The point defect Ge_In in ordered In0.25Al0.75As (P-43m, No. 215) (chemically ordered alloy, elemental reservoirs (Δμi = 0 for all species)) was studied in hybrid DFT (HSE06) (remark: a lower state may be missing; not checked against measurements), where its formation energy for EF in the middle of the band gap equals 0.84 eV, its thermodynamically stable charge state at EF = E_VBM + Eg/2 equals 1 e, its formation energy at the VBM for charge state +1 equals -0.24 eV and its formation energy at the VBM for charge state -1 equals 3.66 eV.
Within r2SCAN+rVV10//rev-vdW-DF2, CO adsorbed on Al-terminated RuAl(100) precovered with 11.2 CO per nm² (in-plane cell area 1.07 nm²) (remark: the same calculation in rev-vdW-DF2 missed its lab check on clean surfaces; it binds differently on the clean surface) is found to have a shift in adsorption energy vs. the clean surface (positive if weaker) of 0.78 eV.
Within LAK on r2SCAN geometries, an O atom (bonded to 2 Ga and 1 Zn; 3.73 Å from the defect) at interstitial H (charge -1; as a hydroxyl; nearest metals Ga at 2.4 Å, Zn at 2.5 Å, Zn at 3.1 Å, Ga at 3.1 Å and Zn at 3.2 Å) in Ga-Zn-O in the amorphous phase (Ga:Zn at. ratio 2:1) (remark: such values missed their lab check; a learned potential made the glass; it may ionize in a larger cell; metals trap two of the electrons) is found to have a C_Q(¹⁷O) of 5.09 MHz.
An N atom (bonded to 2 C, and to Ga of the surface) of intact adsorbed Sn(NMe2)4 on bare GaAs(110) (coverage 0.74 per nm²) was studied in r2SCAN on r2SCAN+rVV10 geometries (remark: partly dissociated, with a bond stretched by over 18%), where its ground-state Bader charge of N equals -1.22 e, its Bader charge of N with the core hole (hole charge included) equals -1.19 e and its adsorbate's uptake of Bader electrons in response to core ionisation (overstates the charge transfer) equals 0.38.
an isolated slab with 6 metal-atom layers built from bulk ferroelectric Pca21 Hf0.5Zr0.5O2 in the (010) orientation (polar c axis, layer-by-layer Hf/Zr ordering, 4 adsorbed H2O per face per 27 Å² surface unit cell) was studied in LDA on r2SCAN+rVV10 geometries (remark: the same calculation in r2SCAN+rVV10 missed its lab check; the bare film is only metastable), where its integral adsorption energy per H2O, starting from the uncovered film (negative for exothermic uptake) equals -1.595 eV.
Cr solute in TiB2 (P6/mmm, No. 191) (chemical-potential range limited by precipitation of the pure elements or by vacancies forming spontaneously, without other compounds as competing phases) was studied in DFT (r2SCAN) (remark: this method missed its lab check; may not be converged with the cell's size; this route is in doubt), where its equilibrium activation energy Q for diffusion via Ti vacancies in the Ti-rich limit, measured from its lowest-energy site equals 10.62 eV and its equilibrium Ea for Ti-vacancy-assisted diffusion from the ground-state site, B-rich equals 7.26 eV.
The reaction N-H* + InCl3 → N-InCl2* + HCl (first ligand exchange) on β-Si3N4(0001) surface with 6.0 NH2/nm² and 6.0 NH/nm² (in-plane supercell area of 1.50 nm²) was studied in r2SCAN+rVV10, where its vacuum-referenced highest occupied level of the unreacted slab equals -4.24 eV, its E_LUMO of the slab vs. vacuum (before the step) equals -0.54 eV, its position of the slab's highest filled level on the vacuum scale following the reaction and release of any volatile product equals -5.58 eV and its energy of the slab's lowest unoccupied state relative to the vacuum level after reaction and removal of any gas-phase product equals -2.02 eV.
Within DFT (r2SCAN), Mo_Mg-doped MgZnO2 (Pmc2_1, 3.12% of Mg sites, 6.6×10^20 cm^-3) (ordered alloy, periodic array of neutral dopants, at the undoped r2SCAN lattice, site symmetry 1, no spin-orbit coupling) (remark: not checked against measurements; another form is close in energy, and other methods may prefer it) is found to have a centroid of the minority-spin Mo d resonance in the conduction band, measured from the valence band maximum of 4.76 eV, a minimum energy of the minority-spin Mo d band within the conduction band, measured from the valence-band edge of 4.34 eV, a top of the minority-spin-channel Mo d band inside the conduction band, referenced to the VBM of 5.80 eV, an occupancy of the minority-spin Mo d level in the conduction band of 0.0 % and a localisation on Mo of the minority-spin Mo d level resonant in the conduction band of 59 %.
A nearest-neighbor V_O–H_i pair in zircon-type ZrSiO4 (q = -3) was studied in DFT (r2SCAN) (remark: such values missed their lab check), where its initial-state O 1s core-level binding energy shift relative to the pristine crystal for an atom 2.3 Å from the defect center equals -1.23 eV, its initial-state O 1s core-level binding energy shift relative to the pristine crystal for an atom 2.5 Å from the defect center equals -0.95 eV, its initial-state ΔEB(O 1s), defective minus perfect crystal, for a single atom 2.6 Å from the defect centre (lower signed value of 2 site types there) equals -1.25 eV, its O 1s BE shift vs. defect-free bulk in the initial-state approximation (single atom 2.6 Å from the defect centre, higher-valued of 2 environments at this distance) equals -0.95 eV, its initial-state O 1s core-level binding energy shift relative to the pristine crystal for an atom 2.7 Å from the defect center equals -1.09 eV and its initial-state ΔEB(O 1s), defective minus perfect crystal, for a single atom 2.9 Å from the defect centre (lower signed value of 2 site types there) equals -1.00 eV.
the reaction CH3CH2OH* → CH2CH2OH* + H* on Ru(0001) precovered with 2.9 tmm per nm² (1.02 nm² cell, tmm: trimethylenemethane) was studied in r2SCAN+rVV10//rev-vdW-DF2 (remark: not checked against measurements), where its ΔE_rxn (species adsorbed separately) equals 0.12 eV.
Within LAK on r2SCAN geometries, a Ga atom (bonded to 4 O; to 6 O without the defect; 2.98 Å from the defect) at interstitial H (charge -1; as H on metal; nearest metals In at 1.7 Å, In at 2.1 Å, In at 2.9 Å, Ga at 3.0 Å and In at 3.6 Å) in In-Ga-O in the amorphous phase (In:Ga at. ratio 3:1) (remark: such values missed their lab check; a learned potential made the glass; usually not the lowest form at this charge; includes a lasting rearrangement of the glass) is found to have a ⁷¹Ga quadrupole coupling constant (C_Q) of -25.1 MHz.
Within r2SCAN ΔSCF on HSE06 geometries, a Hf atom (bonded to 6 O at 2.07 to 2.37 Å; 2.0 Å from the defect's centre; 4.2 Å into the monoclinic HfO2 from the interface) at an O vacancy (charge -2; 5.9 Å into the monoclinic HfO2 from the interface) in a stack of m-phase HfO2(001) on an amorphous SiO2 layer (remark: atoms' shifts narrowly missed their lab check; one small model of the interface; the frozen core made Hf's shifts 21% too large in test molecules) is found to have a Hf 4f CLS vs. the average BE in the defect-free m-HfO2 interior of -2.18 eV.
Within harmonic transition-state theory on rev-vdW-DF2, the reaction Mo(PhEt)2* → Mo(PhEt)* + PhEt* on Mo(110) precovered with 9.1 O per nm² (1.75 nm² cell, PhEt: ethylbenzene) (remark: this method missed its lab check on clean surfaces' barriers; includes a transfer of charge that depends on the cell, and is probably overstated; the path may rise further; only an estimate, as no saddle converged; may be too fast, as any rise to the separated fragments isn't counted) is found to have a lg(k_fwd/s⁻¹) at 200 °C of 4.4, a lg(k_fwd/s⁻¹) at 300 °C of 5.8 and a lg(k_fwd/s⁻¹) at 400 °C of 6.9.
the gas-phase dissociative ionization e⁻ + MnCp(CO)2(N2) → Mn(CO)2(N2)⁺ + Cp + 2 e⁻ was studied in PBE0-D3(BJ)//ωB97X-D3(BJ), where its 0 K thermochemical threshold energy equals 10.46 eV.
An In atom (in C2H6In; bonded to 2 C, and to 2 F of the surface) of reacted InMe3 (split into C2H6In (on Al and F) and CH3 (on Al)) on AlN (0001) face with adsorbed fluorine (F/top-layer Al atomic ratio = 0.75) (areal coverage of 1.00 per square nanometer) was studied in PBEsol ΔSCF on r2SCAN+rVV10 geometries (remark: its lab check passed, but had no case like this; the slab has an unscreened polarization field; the slab's own field lowers the top's lines by roughly 0.55 eV against the substrate's; its calibration, in a metal, may not carry over; other products may be lower), where its binding energy Eb of the indium 3d5/2 level with respect to the vacuum level of the surface without adsorbates (calibrated to one measured line) equals 451.78 eV.
Within PBEsol on r2SCAN geometries, the point defect Y_Ru in Ru2Al3 (I4/mmm, No. 139) (remark: not checked against measurements) is found to have a dissolution energy of Y with elemental bulk Y and Ru as reference states of 2.47 eV.
Within HSE06 on r2SCAN geometries, a Zn atom (bonded to 4 O at 1.94 to 2.08 Å) in amorphous Ga-Zn oxide (Ga:Zn = 1:5) (defect-free, quenched sample 3) (remark: such values missed their lab check; a learned potential made the glass) is found to have a ⁶⁷Zn quadrupolar coupling constant C_Q of -20.3 MHz.
A nearest-neighbor B_C–S_C pair in 4H-SiC (4H, -1 charge state, two C sites coordinated by 4 Si (1.88–1.90 Å) and by 4 Si (1.89 Å) respectively) was studied in DFT (r2SCAN), where its C Bader charge (one atom, 6.2 Å from the defect center) equals -2.77 e and its C Bader charge (one atom, 6.6 Å from the defect center) equals -2.77 e.
the reaction Rh(CH2CHCH2)(CO)2* → Rh(CH2CHCH2)(CO)* + CO* on Si-terminated MnP-type RhSi(011) (axes b < a < c) precovered with 7.6 I per nm² (in-plane cell area 1.58 nm²) was studied in harmonic transition-state theory on r2SCAN+rVV10//rev-vdW-DF2 (remark: the same calculation in rev-vdW-DF2 missed its lab check on clean surfaces' barriers; an adsorbed state may be short-lived; may be too fast, as any rise to the separated fragments isn't counted), where its lg(k_fwd/s⁻¹) at 200 °C equals 1.1, its lg(k_fwd/s⁻¹) at 300 °C equals 3.3 and its lg(k_fwd/s⁻¹) at 400 °C equals 4.8.
Diffusion of interstitial B in Ni2Si (Pnma, No. 62) was studied in DFT (r2SCAN) (remark: not checked against measurements; reaching this path from the most stable site may cost more), where its activation barrier for 3D migration neglecting zero-point vibrational energy equals 1.00 eV and its migration energy for three-dimensional diffusion including zero-point energy equals 0.97 eV.
Within DFT (r2SCAN), interstitial Li in HfC (Fm-3m) is found to have a q_Bader(Li) of 0.77 e, a magnetic moment on the Li atom of 0 μ_B, a relaxation volume of 8.0 Å³, a shortest lithium-carbon distance of 1.99 Å and a shortest lithium-hafnium distance of 2.19 Å.
Within RPBE on r2SCAN geometries, diffusion of interstitial Na in NbB2 (P6/mmm, No. 191) (remark: not checked against measurements) is found to have a migration barrier within the (001) plane of 0.96 eV, a migration barrier in all three dimensions of 1.56 eV, a dissolution energy of Na at the rate-limiting saddle point (reference: bulk sodium) of 12.40 eV, a relative energy of the true interstitial configuration, referenced to the most stable configuration with the atom on a host site of 0.66 eV and an interstitial migration energy Em along a path that never takes a substitutional site of 0.31 eV.
Within hybrid DFT (HSE06), a three-N-backbonded Ga dangling bond plus SH near the interface between SiO2 and the polar faces of Al0.25Ga0.75N (depth 0.6 Å in Al0.25Ga0.75N from interface 1 between metal-polar (0001) Al0.25Ga0.75N and SiO2) (remark: one site in one model; the site was built around H, so may be tight; a lower structure may be missing; the passivant also bonds to other atoms; a nearby site is lower; a lower state of another sort isn't counted; its depth differs with its charge; not checked against measurements) is found to have a passivation reaction energy (negative if exothermic) exchanging atoms with orthorhombic S8 and H2 molecules (Fermi level at mid-gap of Al0.25Ga0.75N) of 0.01 eV and a ΔE_pass for H2S → 1/2 H2 passivation (exothermic < 0), EF at midgap of Al0.25Ga0.75N of 0.44 eV.
Within HSE06-D3(BJ) on r2SCAN+rVV10 geometries, one F atom on free-standing monolayer h-BN with a four-atom hole (one B and its three neighbours) (where it comes down on the surface) (remark: bonds of the sheet break open) is found to have a total m_spin of 1 μ_B and a calculated band gap at Γ for a periodic sheet of 68 atoms of 3.18 eV.
Within r2SCAN (VASP), Li in an interstitial site at the intrinsic (111) stacking fault in InAs (F-43m, No. 216) (net charge +1, measured from its minimum-energy bulk position on whichever side of the polar fault is lower in energy) (remark: not checked against measurements; uncertain by about 0.005 eV from the potential step across the fault) is found to have an E_site (1.4 Å from the fault midplane toward the anion face, neighbors: 3 As) of 0.169 eV, a relative defect energy ΔE at a site neighbouring 3 As, 2.1 Å from the fault mid-plane on the cation-face side of 0.159 eV, an E_site (4.9 Å from the fault midplane toward the anion face, neighbors: 4 As) of 0.019 eV, a relative energy of the site coordinated by 4 In and 6 As atoms, 4.9 Å from the fault centre towards the cation-terminated face of 0.386 eV, a relative defect energy ΔE at a site neighbouring 4 As, 5.8 Å from the fault mid-plane on the cation-face side of -0.002 eV and a relative energy of the site coordinated by 4 In and 6 As atoms, 12.0 Å from the fault centre towards the cation-terminated face of 0.394 eV.
Within r2SCAN ΔSCF, an In atom (neighbours O at 2.10, 2.10, 2.11, 2.14 and 2.28 Å; nearest metal In at 3.11 Å; 2.84 Å from the defect) at an O vacancy (charge +2; the missing O was bonded to 2 In and 1 Zn; nearest metals Zn at 2.3 Å, In at 2.3 Å, In at 2.8 Å, In at 3.1 Å and In at 3.2 Å) in In-Ga-Zn oxide (amorphous, 2:1:3 metal atomic ratio) (remark: not checked against measurements; a learned potential made the glass; without the cell's charged background, about 0.2 eV higher per unit of positive charge) is found to have an In 3d core-level binding energy shift relative to the In average in the defect-free film of 0.32 eV.
The point defect Br_O in YAG (Y3Al5O12) (Ia-3d, No. 230) was studied in hybrid DFT (HSE06), where its nearest-neighbour Br–Al distance, charge state +1 equals 2.31 Å, its Br displacement from the ideal lattice site, charge state +1 equals 0.35 Å, its nearest-neighbour Br–Al distance, charge state 0 equals 2.30 Å, its Br displacement from the ideal lattice site, charge state 0 equals 0.29 Å, its nearest-neighbour Br–Al distance, charge state -1 equals 2.40 Å and its Br displacement from the ideal lattice site, charge state -1 equals 0.38 Å.
An O atom (bonded to 1 Ga and 2 Zn; 3.43 Å from the defect) at interstitial H (charge -1; as H on metal; nearest metals Zn at 1.7 Å, Ga at 1.7 Å, Ga at 2.7 Å, Zn at 2.8 Å and Zn at 3.1 Å) in Ga-Zn-O in the amorphous phase (Ga:Zn at. ratio 1:2) was studied in DFT (r2SCAN) (remark: such values missed their lab check; a learned potential made the glass; usually not the lowest form at this charge; the sign means little, as η is near 1), where its C_Q(¹⁷O) equals 2.98 MHz and its quadrupolar asymmetry parameter ηQ equals 0.92.
Ti on the W site at the (103)[010] symmetric tilt grain boundary in C11b WSi2 (areal solute density 1/1.00 nm⁻²) was studied in DFT-PBEsol (remark: not checked against measurements), where its free-surface minus interface segregation energy per solute atom (Rice-Wang, negative = embrittling), with the most stable site on either fracture surface equals -0.67 eV.
an intermediate in the gas-phase ligand-exchange reaction AlF3 + SnCl4 → AlClF2 + SnCl3F (on the singlet surface, new bonds made with the old ones still present) was studied in PBE0-D3(BJ)//ωB97X-D3(BJ) (remark: not checked against measurements), where its relative enthalpy at 298 K (vs. separated reactants) equals -68.8 kJ mol⁻¹.
Within r2SCAN+rVV10, a 6-atom Fe cluster on Ta(110) (lowest heaped or upright form) is found to have a minimum intra-cluster Fe-Fe bond length of 2.39 Å, a d_min(Ta_surf) of 2.43 Å, a net Bader charge of the cluster of -1.37 e, a net Hirshfeld spin moment of the cluster of 17.4 μ_B and a cluster/support interaction energy with the isolated cluster kept at its adsorbed geometry (positive for attraction) of 15.41 eV.
The point defect C_O in ferroelectric orthorhombic HfO2 (4-fold Hf-coordinated O site, mean distance 2.18 Å, total magnetic moment 1 μB for q = +3 and 0 μB for q = +2) was studied in DFT (r2SCAN) (remark: it has rearranged away from the named sites; this method missed its lab check), where its (3+/2+) CTL above the VBM equals 2.15 eV and its (3+/2+) CTL below the CBM equals 2.79 eV.